Calculated properties

Crystal; Space group; Method; Remark; Exothermicity of the reaction with ice [eV per molecule]
V2SiO5; Fddd; r²SCAN; the crystal is unstable; 0.20